amorphous SiO₂ with 4.1 OH/nm², loss peak (mostly the O-H stretch of OH bonded to Hf; the lower in wavenumber of 2 such) in the infrared difference spectrum (after less before, reacting groups only, field normal to the surface, 20 cm-1 line width) of the step O-H* + O-Hf(OH)3* → (O)2Hf(OH)2* + H2O (earlier: HfCl4 binds at O-H and loses Cl as HCl, then H2O replaces the grafted group's Cl with OH, releasing HCl (three times)), cell area 1.5 nm²
functional: r²SCAN+rVV10
remark: such values missed their lab check in r2SCAN+rVV10; one small patch, and a learned potential made the glass; the product may have lower forms
ω_harm: 3828 cm^-1